Computed values

Formula	Symmetry	Theory	Result
MoRh2Pt6	P42/mnm	DFT (r2SCAN)	Mo 4d orbital occupancy per atom 5.0; Mo 4d-band center vs. EF (occupied states) -3.85 eV; Rh 4d orbital occupancy per atom 8.2; Rh 4d-band center vs. EF (occupied states) -2.93 eV; Pt 5d orbital occupancy per atom 8.9; Pt 5d-band center vs. EF (occupied states) -3.83 eV
AlGa5Zn6	C2/m	DFT (r2SCAN)	Zn 3d orbital occupancy per atom 9.9; Zn 3d-band center vs. EF (occupied states) -7.94 eV; Ga 4s orbital occupancy per atom 1.4; Ga 4s-band center vs. EF (occupied states) -6.15 eV; Ga 4p orbital occupancy per atom 2.6; Ga 4p-band center vs. EF (occupied states) -4.14 eV
Heusler Fe2TiSn	Fm-3m	DFT (r2SCAN)	Fe 3d orbital occupancy per atom 6.9; Fe 3d-band center vs. EF (occupied states) -1.97 eV; Ti 3d orbital occupancy per atom 3.0; Ti 3d-band center vs. EF (occupied states) -1.65 eV; Sn 5s orbital occupancy per atom 1.3; Sn 5s-band center vs. EF (occupied states) -8.69 eV
Pd2Ni2Hf3P4	Pm	DFT (r2SCAN)	Hf 5d orbital occupancy per atom 3.1; Hf 5d-band center vs. EF (occupied states) -3.65 eV; Ni 3d orbital occupancy per atom 8.8; Ni 3d-band center vs. EF (occupied states) -2.71 eV; Pd 4d orbital occupancy per atom 9.2; Pd 4d-band center vs. EF (occupied states) -4.08 eV
RbCdIn6	P4/mmm	DFT (r2SCAN)	In 5p orbital occupancy per atom 2.1; In 5p-band center vs. EF (occupied states) -2.81 eV
Pd2Ca2Sb	C2/c	DFT (r2SCAN)	Pd 4d orbital occupancy per atom 9.6; Pd 4d-band center vs. EF (occupied states) -2.89 eV; Sb 5s orbital occupancy per atom 1.7; Sb 5s-band center vs. EF (occupied states) -9.72 eV; Sb 5p orbital occupancy per atom 4.2; Sb 5p-band center vs. EF (occupied states) -3.07 eV
CuPt3La4	Pmm2	DFT (r2SCAN)	Cu 3d orbital occupancy per atom 9.7; Cu 3d-band center vs. EF (occupied states) -3.17 eV
Nb2La3N6	I4/mmm	DFT (r2SCAN)	N 2p orbital occupancy per atom 4.0; N 2p-band center vs. EF (occupied states) -3.94 eV